{"compound": "α-Al2O3", "space_group": "R-3c", "system": "F on O's site next to Ge on Al's site", "method": "HSE06", "total magnetisation (charge state +2) [μB]": 0, "total magnetisation (charge state 0) [μB]": 0}